When TiWO5 [I4mm] is calculated with GGA-PBEsol, the formation energy from the elements is -2.48 eV atom⁻¹.
When Tl4AgScH8 [Cmmm] is calculated with LDA, the formation energy from the elements is 0.20 eV atom⁻¹.
We ran rSCAN on In3PAsN [Pm, no. 6] (remark: doubtful: it includes the strain energy of another functional's geometry) and found that its formation energy from the elements is -0.13 eV atom⁻¹.
When InRuSn4 [I4/mcm] is calculated with GGA-PBE, the formation energy from the elements is -0.02 eV atom⁻¹.
When Au3SbBi2 [P3m1, no. 156] is calculated with PET-OMAD-S (machine-learned potential), the formation energy from the elements is 0.25 eV atom⁻¹.
We ran PW91 on quartz (silica) [P3_221, no. 154] and found that its formation energy from the elements is -2.74 eV atom⁻¹. When it is measured, the formation enthalpy is -910.94 kJ/mol (alpha, 298 K).
When Hg2Zn2SeTe3 [R3m, no. 160] is calculated with GGA-PBE, the formation energy from the elements is -0.31 eV atom⁻¹.
When Au4NiIn2Sn [Pmm2, no. 25] is calculated with GGA-PBE, the formation energy from the elements is 0.01 eV atom⁻¹.
When NbTaC2 [R-3m] is calculated with MACE-MPA-0 (machine-learned potential), the formation energy from the elements is -0.59 eV atom⁻¹.
We ran SevenNet-0 (machine-learned potential) on Ti3VSi8 [Amm2, no. 38] and found that its formation energy from the elements is -0.53 eV atom⁻¹.
We ran MACE-MPA-0 (machine-learned potential) on LiBiZrTiO6 [Cm, no. 8] and found that its formation energy from the elements is -2.60 eV atom⁻¹.
When ordered In0.5Ga0.5Te [I4/mcm, no. 140] is calculated with PET-MAD-S 1.6 (machine-learned potential), the formation energy from the elements is -0.37 eV atom⁻¹.
We ran SCAN on Rb2TlBiCl6 [Fm-3m, no. 225] (remark: doubtful: it includes the strain energy of another functional's geometry) and found that its formation energy from the elements is -1.54 eV atom⁻¹.
We ran GGA-PBE on Au10SnBi [C2] and found that its formation energy from the elements is 0.00 eV atom⁻¹.
When NbW3S8 [P-6m2, no. 187] is calculated with LDA (remark: doubtful: it includes the strain energy of another functional's geometry), the formation energy from the elements is -1.08 eV atom⁻¹.
We ran GGA-PBE on scandium tantalate (ScTaO4) [I-4m2, no. 119] (remark: doubtful: it includes the strain energy of another functional's geometry) and found that its formation energy from the elements is -3.16 eV atom⁻¹.
When Cs4SrNi3F12 [R-3m, no. 166] is calculated with PBE+U, the formation energy from the elements is -2.92 eV atom⁻¹.
When AgGaSeTe [P3m1, no. 156] is calculated with PBE+D3(BJ), the formation energy from the elements is 0.01 eV atom⁻¹.
We ran RPBE on Sc2In3AlN6 [Fmmm] (Fmmm order with 50% unlike pairs) (remark: doubtful: it includes the strain energy of another functional's geometry) and found that its formation energy from the elements is -0.55 eV atom⁻¹.
We ran LDA on WMo6CrN8 [Pm, no. 6] and found that its formation energy from the elements is -0.81 eV atom⁻¹.
When SrCa2Pd3O6 [Cmmm] is calculated with GGA-PBEsol (remark: doubtful: it includes the strain energy of another functional's geometry), the formation energy from the elements is -1.70 eV atom⁻¹.
When C5Si3 [P3m1] is calculated with RPBE (remark: doubtful: it includes the strain energy of another functional's geometry), the formation energy from the elements is 0.47 eV atom⁻¹.
When calcite-type indium borate is calculated with r²SCAN+rVV10, the formation energy from the elements is -2.34 eV atom⁻¹.
When TiVGe2 [R-3m] is calculated with LAK, the formation energy from the elements is -0.11 eV atom⁻¹.
We ran GGA-PBE on TiZr2TaSi4 [Pmmm, no. 47] (remark: doubtful: it includes the strain energy of another functional's geometry) and found that its formation energy from the elements is -0.44 eV atom⁻¹.
We ran r²SCAN on lanthanum yttrium oxide (LaYO3) [P3m1, no. 156] and found that its formation energy from the elements is -3.79 eV atom⁻¹.
When TiNbMoSi6 [P2, no. 3] is calculated with PET-MAD-S 1.6 (machine-learned potential), the formation energy from the elements is -0.49 eV atom⁻¹.
We ran PBE+U on Gd4Fe3B6 [R-3m, no. 166] and found that its formation energy from the elements is -0.35 eV atom⁻¹.
We ran LAK on Ba2TlReO6 [Fm-3m, no. 225] (remark: doubtful: it includes the strain energy of another functional's geometry) and found that its formation energy from the elements is -2.19 eV atom⁻¹.
We ran SCAN on GeSi2O6 [C2, no. 5] (remark: doubtful: it includes the strain energy of another functional's geometry) and found that its formation energy from the elements is -2.63 eV atom⁻¹.
When Sr2LaMn3O7 [Pmmm, no. 47] is calculated with PBE+U, the formation energy from the elements is -2.65 eV atom⁻¹.
When In2AlGaP3As [Cm, no. 8] is calculated with r²SCAN+D3(BJ)-ATM, the formation energy from the elements is -0.47 eV atom⁻¹.